Computed values

Crystal	Symmetry	Case	Theory	Result
orthorhombic Ga6PAs4Sb	Pmm2	substitutional tellurium on the arsenic site (site 3 of 4), 1 in 8	MACE-MPA-0+D3(BJ) (machine-learned potential)	energy of substitution 0.26 eV
tetragonal SrRh4Si3	P4/mmm	neutral missing strontium atom, 32-atom cell, from the pure elements	PET-OMat-S (machine-learned potential)	ΔEf 3.24 eV